DFT results

1. amorphous InGaZnO4, O atom (bonded to 2 In and 1 Zn; to 2 In and 2 Zn without the defect; 2.70 Å from the defect) at interstitial H (charge +1; as a hydroxyl; nearest metals Zn at 2.5 Å, In at 2.6 Å, Ga at 3.0 Å, In at 3.0 Å and In at 3.2 Å): HSE06 on r²SCAN geometries (remark: such values missed their lab check; a learned potential made the glass; includes a lasting rearrangement of the glass) ¹⁷O C_Q 4.39 MHz